Simulation summary

According to HSE06 with spin-orbit coupling, Bi₂SF₄ in No. 160 has a share of the conduction edge's spins on one axis in HSE06 of 50 %, a spin splitting at the conduction edge in HSE06 of 6 meV, a band gap with spin-orbit coupling in HSE06 of 2.59 eV, a share of the valence edge's spins on one axis in HSE06 of 50 %, a spin splitting at the valence edge in HSE06 of 23 meV and a linear coefficient of the valence edge's spin splitting in HSE06 of 0.17 eV Å.
At the r2SCAN level, the (10-14) surface of NdCu2BS4 in P3121 shows a surface energy of 0.63 J/m2.
According to HSE06, Bi₁₄O₂₀(SO₄) in No. 8 has a volume of 17.1 Å³/atom.
At the r2SCAN level, MgSi in No. 11 shows a bulk modulus of 65 GPa.
At the r2SCAN level, ordered Cs₀.₅K₃.₅Br(101̄7) surface in No. 166 shows a work function of 2.11 eV.
At the r2SCAN level, Li3Mn4CoNi4Ge4 in P-43m shows a volume of 12.2 Å³/atom.
According to r2SCAN, Cs₃Ag(101̄6) surface in No. 187 has a surface energy of 0.11 J/m2.
At the the Boltzmann equation for a metal (r2SCAN, scaled by Ziman's formula, with PBEsol's spin-orbit correction) level, TaGeSi in No. 107 (spin-orbit: if heavy) shows a phonon-limited resistivity at 77 K by Ziman's formula of 1.21 μΩ cm.